Calculated properties

| Formula | Space group | Case | Functional | Density of states within about 0.4 eV of the Fermi level [states/eV per atom] |
|---|---|---|---|---|
| Ca$_{2}$GaNi$_{3}$Si$_{4}$ | No. 115 | point defect Sr$_\text{Ca}$, on 1 of 8 sublattice sites | r2SCAN+SOC | 0.384 |